At the r2SCAN meta-GGA level, an O atom (neighbours Ga at 1.76 Å (which has 4 O), Zn at 1.96 Å (3 O), Zn at 1.97 Å (3 O); 2.61 Å from the defect) at an O vacancy holding two H (charge 0; as two H on metals; the missing O was bonded to 1 In and 3 Zn; nearest metals Zn at 1.9 Å, In at 2.0 Å, Zn at 2.1 Å, Zn at 2.9 Å and Zn at 3.1 Å) in low-density a-InGaZnO4 (ρ = 4.75 g/cm³) (remark: not checked against measurements; a learned potential made the glass; with the core hole its sign may differ) shows an initial-state oxygen 1s core-electron binding energy minus its mean value in the film without defects of -0.61 eV and a ΔEB(O 1s, initial state) with respect to the same site in the defect-free cell of -0.48 eV.
At the r2SCAN meta-GGA level, an O atom (bonded to 3 In and 1 Ga; 3.06 Å from the defect) at interstitial H (charge -1; as a hydroxyl; nearest metals Zn at 2.4 Å, In at 2.7 Å, In at 2.8 Å, Ga at 2.9 Å and In at 3.1 Å) in amorphous In-Ga-Zn oxide (In:Ga:Zn = 2:2:1) (remark: not checked against measurements; a learned potential made the glass; metals trap two of the electrons, and in HSE06 such forms are almost never as stable as charge +1; without the cell's charged background, about 0.2 eV higher per unit of positive charge; with the core hole its sign may differ) shows an initial-state oxygen 1s core-electron binding energy minus its mean value in the film without defects of 0.03 eV and a ΔEB(O 1s, initial state) with respect to the same site in the defect-free cell of -0.04 eV.
At the PBEsol on HSE06 geometries level, the model's only O atom bonded to three Al and one In in the amorphous Al2O3 in a stack of amorphous-Al2O3/bixbyite-In2O3(001) stack (remark: atoms' shifts narrowly missed their lab check; one small model of the interface; includes this model's interface dipole) shows an initial-state O 1s binding-energy shift (relative to the mean line inside the bixbyite In2O3) of -0.35 eV.
According to r2SCAN meta-GGA, an O atom (bonded to 1 In and 2 Zn; to 1 In and 3 Zn without the defect; 3.32 Å from the defect) at an O vacancy (charge +2; the missing O was bonded to 1 In, 1 Ga and 1 Zn; nearest metals Zn at 2.0 Å, Ga at 2.5 Å, In at 2.5 Å, Zn at 3.2 Å and Ga at 3.6 Å) in amorphous oxide with a metal composition of In:Ga:Zn = 4:2:3 (remark: not checked against measurements; a learned potential made the glass; without the cell's charged background, about 0.2 eV higher per unit of positive charge; with the core hole its sign may differ) has an initial-state oxygen 1s core-electron binding energy minus its mean value in the film without defects of -0.12 eV and a ΔEB(O 1s, initial state) with respect to the same site in the defect-free cell of -0.42 eV.
At the r2SCAN meta-GGA level, an O atom (bonded to 1 Ga and 2 Zn; 3.35 Å from the defect) at an O vacancy (charge 0; the missing O was bonded to 3 In and 1 Zn; nearest metals Zn at 1.7 Å, In at 1.8 Å, In at 2.2 Å, In at 2.6 Å and Zn at 3.5 Å) in amorphous oxide with a metal composition of In:Ga:Zn = 2:1:1 (remark: not checked against measurements; a learned potential made the glass; with the core hole its sign may differ) shows an initial-state oxygen 1s core-electron binding energy minus its mean value in the film without defects of -0.05 eV and a ΔEB(O 1s, initial state) with respect to the same site in the defect-free cell of 0.17 eV.
According to r2SCAN meta-GGA, an O atom (bonded to 1 In and 2 Ga; 2.66 Å from the defect) at interstitial H (charge -1; as a hydroxyl; nearest metals Ga at 2.4 Å, In at 2.4 Å, Ga at 2.6 Å, Ga at 2.7 Å and Ga at 3.3 Å) in amorphous oxide with a metal composition of In:Ga:Zn = 1:4:1 (remark: not checked against measurements; a learned potential made the glass; metals trap two of the electrons, and in HSE06 such forms are almost never as stable as charge +1; includes a lasting rearrangement of the glass; without the cell's charged background, about 0.2 eV higher per unit of positive charge; with the core hole its sign may differ) has an initial-state oxygen 1s core-electron binding energy minus its mean value in the film without defects of 0.14 eV and a ΔEB(O 1s, initial state) with respect to the same site in the defect-free cell of 0.34 eV.
According to r2SCAN meta-GGA, an O atom (bonded to 4 Zn; 3.22 Å from the defect) at an O vacancy (charge 0; the missing O was bonded to 1 In, 1 Ga and 2 Zn; nearest metals Ga at 1.6 Å, Zn at 1.7 Å, In at 2.4 Å, Zn at 2.6 Å and Zn at 3.3 Å) in amorphous oxide with a metal composition of In:Ga:Zn = 1:1:4 (remark: not checked against measurements; a learned potential made the glass; with the core hole its sign may differ) has an initial-state oxygen 1s core-electron binding energy minus its mean value in the film without defects of -0.17 eV and a ΔEB(O 1s, initial state) with respect to the same site in the defect-free cell of 0.07 eV.
According to r2SCAN meta-GGA, an O atom (bonded to 2 In and 1 Ga; 3.42 Å from the defect) at an O vacancy (charge 0; the missing O was bonded to 1 In and 3 Zn; nearest metals In at 1.7 Å, Zn at 2.0 Å, Zn at 2.3 Å, Zn at 2.5 Å and Zn at 3.4 Å) in amorphous oxide with a metal composition of In:Ga:Zn = 3:1:2 (remark: not checked against measurements; a learned potential made the glass; it may ionize in a larger cell; with the core hole its sign may differ) has an initial-state oxygen 1s core-electron binding energy minus its mean value in the film without defects of -0.13 eV and a ΔEB(O 1s, initial state) with respect to the same site in the defect-free cell of -0.11 eV.
At the r2SCAN meta-GGA level, an O atom (bonded to 2 Ga and 1 Zn; 3.08 Å from the defect) at an O vacancy holding one H (charge -1; as H on metal; the missing O was bonded to 3 Ga; nearest metals Ga at 1.4 Å, In at 2.1 Å, Zn at 2.4 Å, Ga at 3.3 Å and Ga at 3.4 Å) in amorphous oxide with a metal composition of In:Ga:Zn = 1:3:2 (remark: not checked against measurements; a learned potential made the glass; metals trap two of the electrons, and in HSE06 such forms are almost never as stable as charge +1; without the cell's charged background, about 0.2 eV higher per unit of positive charge; with the core hole its sign may differ) shows an initial-state oxygen 1s core-electron binding energy minus its mean value in the film without defects of 0.03 eV and a ΔEB(O 1s, initial state) with respect to the same site in the defect-free cell of 0.01 eV.
At the r2SCAN meta-GGA level, interstitial H (charge -1; with two electrons trapped on metals) in amorphous oxide with a metal composition of In:Ga:Zn = 2:1:2 (remark: not checked against measurements; a learned potential made the glass; without the cell's charged background, about 0.2 eV higher per unit of positive charge; with the core hole its sign may differ; most sites may ionize in a larger cell; some sites aren't minima in HSE06; most sites include a lasting rearrangement of the glass; most sites are probably less stable than at charge +1) shows an average over 16 defect sites of the mean initial-state O 1s core-level binding-energy shift of non-hydroxyl O atoms within 4 Å of the defect, relative to the same atoms without the defect of -0.04 eV, a defect-induced change in the average initial-state 1s binding energy of the same non-hydroxyl oxygen atoms within 4 Å of the defect (minimum across 16 sites) of -0.17 eV and a ΔBE(O 1s) (initial state, with defect minus without for the same atoms, mean over non-OH O at r ≤ 4 Å from the defect, max over 16 sites) of 0.24 eV.
According to r2SCAN meta-GGA, an O atom (bonded to 4 Zn; 3.20 Å from the defect) at interstitial H (charge +1; as a hydroxyl; nearest metals Zn at 2.4 Å, Zn at 2.5 Å, Zn at 2.6 Å, Zn at 2.6 Å and Zn at 2.7 Å) in amorphous oxide of In and Zn in the atomic ratio 1:5 (remark: not checked against measurements; a learned potential made the glass; includes a lasting rearrangement of the glass; without the cell's charged background, about 0.2 eV higher per unit of positive charge; with the core hole its sign may differ) has an initial-state oxygen 1s core-electron binding energy minus its mean value in the film without defects of 0.21 eV and a ΔEB(O 1s, initial state) with respect to the same site in the defect-free cell of 0.01 eV.
According to r2SCAN meta-GGA, an O atom (bonded to 2 In and 2 Zn; 3.66 Å from the defect) at interstitial H (charge +1; as a hydroxyl; nearest metals Zn at 2.4 Å, Zn at 2.6 Å, Zn at 2.6 Å, Zn at 2.6 Å and Zn at 2.7 Å) in amorphous oxide of In and Zn in the atomic ratio 1:2 (remark: not checked against measurements; a learned potential made the glass; the structure isn't a minimum in HSE06; without the cell's charged background, about 0.2 eV higher per unit of positive charge; with the core hole its sign may differ) has an initial-state oxygen 1s core-electron binding energy minus its mean value in the film without defects of -0.01 eV and a ΔEB(O 1s, initial state) with respect to the same site in the defect-free cell of -0.11 eV.